hexagonal NiCN2 [P-6m2, no. 187]
functional: AM05
largest local magnetic moment (spin contribution): 0.000 μB

BeMn3Te4 [P3m1]
functional: MGGAC
remark: not the ground state
largest local magnetic moment (spin contribution): 4.526 μB